DFT results

Q: What does DFT (r2SCAN) give for NaBiReTcO₆ in R3?
A: The highest magnetic moment on any atom is 1.48 μB and the magnetization is 0.00 T.

Q: What does r2SCAN+rVV10 give for Ti3AuSb5 in P21/m?
A: The highest magnetic moment on any atom is 0.58 μB, the magnetization is 0.00 T, the absolute value of the spin polarization at EF is 0.00 % and the energy gain of the FM state over the most stable alternative spin configuration is -9 meV per magnetic atom.

Task: estimate the r2SCAN+rVV10 result for K2OsNbO6 in Fm-3m.
Answer: highest magnetic moment on any atom 1.06 μB, magnetization 0.00 T, absolute value of the spin polarization at EF 0.00 % and energy gain of the FM state over the most stable alternative spin configuration -187.7 meV per magnetic atom

Q: What does r2SCAN+U give for TiV₃O₈ in P1?
A: The highest magnetic moment on any atom is 0.81 μB, the magnetization is 0.25 T and the energy gain of the FM state over the most stable alternative spin configuration is 1 meV per magnetic atom.

Task: estimate the r2SCAN+rVV10 result for Nb₇S₉ in R3 (remark: the magnetic order is undecided).
Answer: highest magnetic moment on any atom 1.02 μB, magnetization 0.00 T, absolute value of the spin polarization at EF 0.00 % and energy gain of the FM state over the most stable alternative spin configuration -1 meV per magnetic atom

Task: estimate the DFT (r2SCAN) result for CaYMnFeC4 in Pmm2.
Answer: highest magnetic moment on any atom 2.47 μB, magnetization 0.00 T, absolute value of the spin polarization at EF 0.00 % and energy gain of the FM state over the most stable alternative spin configuration -8.8 meV per magnetic atom

Task: estimate the DFT (r2SCAN) result for FeN in P6₃/mmc.
Answer: highest magnetic moment on any atom 3.35 μB, magnetization 0.00 T, absolute value of the spin polarization at EF 0.00 % and energy gain of the FM state over the most stable alternative spin configuration -183.5 meV per magnetic atom

Q: What does DFT (r2SCAN) give for Zn₃MnVN₄ in P1?
A: The highest magnetic moment on any atom is 3.62 μB, the magnetization is 0.00 T, the absolute value of the spin polarization at EF is 37 % and the energy gain of the FM state over the most stable alternative spin configuration is -136 meV per magnetic atom.

Task: estimate the DFT (PBEsol) result for NbCrMnGaC₂ in P6̄m2.
Answer: highest magnetic moment on any atom 1.32 μB, magnetization 0.00 T, absolute value of the spin polarization at EF 0.00 % and energy gain of the FM state over the most stable alternative spin configuration -19 meV per magnetic atom

Q: What does r2SCAN+U give for MgNi₄O₈ in R3̄m?
A: The highest magnetic moment on any atom is 1.70 μB, the magnetization is 0.00 T and the energy gain of the FM state over the most stable alternative spin configuration is -5 meV per magnetic atom.

Q: What does r2SCAN+U give for PbCuF₄ in I4/mcm?
A: The highest magnetic moment on any atom is 0.78 μB, the magnetization is 0.00 T and the energy gain of the FM state over the most stable alternative spin configuration is -1 meV per magnetic atom.

Q: What does r2SCAN+rVV10 give for Au₂VSb in C2/m (remark: the magnetic order is undecided)?
A: The highest magnetic moment on any atom is 1.98 μB, the magnetization is 0.00 T and the absolute value of the spin polarization at EF is 0.00 %.

Q: What does r2SCAN+rVV10 give for AlCO₄ in P3̄ (remark: the magnetic order is undecided)?
A: The highest magnetic moment on any atom is 0.57 μB, the magnetization is 0.07 T and the energy gain of the FM state over the most stable alternative spin configuration is 0.0 meV per magnetic atom.

Task: estimate the r2SCAN+rVV10 result for MnFeSe₂I in I4̄2d.
Answer: highest magnetic moment on any atom 4.21 μB, magnetization 0.00 T and energy gain of the FM state over the most stable alternative spin configuration -315 meV per magnetic atom

Q: What does DFT (r2SCAN) give for Zr₂FeZn in Fm3̄m?
A: The highest magnetic moment on any atom is 1.96 μB, the magnetization is 0.05 T, the absolute value of the spin polarization at EF is 18 % and the energy gain of the FM state over the most stable alternative spin configuration is 125 meV per magnetic atom.

Task: estimate the r2SCAN+rVV10 result for V₃PdSb₃ in P3₁12.
Answer: highest magnetic moment on any atom 2.10 μB, magnetization 0.09 T and absolute value of the spin polarization at EF 74 %

Task: estimate the r2SCAN+U result for CuAuCrO₅ in P1̄.
Answer: highest magnetic moment on any atom 0.53 μB, magnetization 0.00 T and energy gain of the FM state over the most stable alternative spin configuration -2 meV per magnetic atom

Task: estimate the r2SCAN+U result for CoMn₂WO₆ in P1̄.
Answer: highest magnetic moment on any atom 4.12 μB, magnetization 0.00 T and energy gain of the FM state over the most stable alternative spin configuration -15 meV per magnetic atom

Q: What does r2SCAN+rVV10 give for CoAlCrBSe₆ in P3 (remark: the magnetic order is undecided)?
A: The highest magnetic moment on any atom is 3.16 μB, the magnetization is 0.17 T, the absolute value of the spin polarization at EF is 32 % and the energy gain of the FM state over the most stable alternative spin configuration is 0.0 meV per magnetic atom.

Q: What does r2SCAN+U give for CrTi₂O₆ in P4₂/mnm?
A: The highest magnetic moment on any atom is 1.75 μB, the magnetization is 0.26 T and the energy gain of the FM state over the most stable alternative spin configuration is 5 meV per magnetic atom.

Task: estimate the r2SCAN+U+rVV10 result for Co2HfSnO6 in P3.
Answer: highest magnetic moment on any atom 2.57 μB, magnetization 0.00 T and energy gain of the FM state over the most stable alternative spin configuration -16 meV per magnetic atom

Task: estimate the r2SCAN+rVV10 result for RhVS₄ in P3̄m1 (remark: the magnetic order is undecided).
Answer: highest magnetic moment on any atom 1.06 μB, magnetization 0.05 T, absolute value of the spin polarization at EF 14 % and energy gain of the FM state over the most stable alternative spin configuration -4 meV per magnetic atom

Task: estimate the r2SCAN+U+rVV10 result for Fe₉(OH)₂₇·5H₂O in P1 (remark: the magnetic order is undecided).
Answer: highest magnetic moment on any atom 4.03 μB, magnetization 0.09 T and energy gain of the FM state over the most stable alternative spin configuration -111 meV per magnetic atom

Q: What does DFT (r2SCAN) give for Z-phase CrTaN?
A: The highest magnetic moment on any atom is 0.89 μB, the magnetization is 0.00 T and the absolute value of the spin polarization at EF is 0.00 %.

Task: estimate the DFT (r2SCAN) result for V9Cr3Cu3Ga4SiC4 in R3.
Answer: highest magnetic moment on any atom 1.45 μB, magnetization 0.00 T, absolute value of the spin polarization at EF 0.00 % and energy gain of the FM state over the most stable alternative spin configuration -5.3 meV per magnetic atom

Q: What does DFT (r2SCAN) give for MgMn₃Ni₄ in Im3̄m?
A: The highest magnetic moment on any atom is 3.74 μB, the magnetization is 1.68 T, the absolute value of the spin polarization at EF is 1 % and the energy gain of the FM state over the most stable alternative spin configuration is 102 meV per magnetic atom.

Q: What does DFT (r2SCAN) give for KCoO₂ in I4̄2d?
A: The highest magnetic moment on any atom is 2.54 μB, the magnetization is 0.00 T and the energy gain of the FM state over the most stable alternative spin configuration is -311 meV per magnetic atom.

Task: estimate the DFT (r2SCAN) result for NaAg₂Fe₅S₉ in P2₁.
Answer: highest magnetic moment on any atom 3.39 μB and magnetization 0.00 T

Task: estimate the DFT (r2SCAN) result for Fe₅Co₂Al₇ in P4/mmm.
Answer: highest magnetic moment on any atom 2.19 μB, magnetization 0.00 T, absolute value of the spin polarization at EF 0.00 % and energy gain of the FM state over the most stable alternative spin configuration -55 meV per magnetic atom

Q: What does DFT (r2SCAN) give for Mn₃Cu₄Si in P6̄m2?
A: The highest magnetic moment on any atom is 3.58 μB, the magnetization is 0.00 T, the absolute value of the spin polarization at EF is 0.00 % and the energy gain of the FM state over the most stable alternative spin configuration is -82 meV per magnetic atom.

Task: estimate the DFT (r2SCAN) result for Pt₂IrO₆ in Pmn2₁ (remark: the magnetic order is undecided).
Answer: highest magnetic moment on any atom 0.30 μB, magnetization 0.09 T, absolute value of the spin polarization at EF 22 % and energy gain of the FM state over the most stable alternative spin configuration -0.2 meV per magnetic atom

Task: estimate the DFT (PBEsol) result for CrNb₆O₄ in P4/mmm (remark: the magnetic order is undecided).
Answer: highest magnetic moment on any atom 1.84 μB, magnetization 0.15 T, absolute value of the spin polarization at EF 21 % and energy gain of the FM state over the most stable alternative spin configuration 0.0 meV per magnetic atom